Q: What does OFR2 give for Ag2Au2AsP3O8 (Pm) (remark: doubtful: it includes the strain energy of another functional's geometry)?
A: The mixing energy relative to AgAuP2O4 and AgAuAs2O4 in the Pm structure is 12.60 meV atom⁻¹.